DFT results

Li2NiAs2O7 (Imma) by PBE+U => largest atomic spin magnetic moment 1.780 μ_B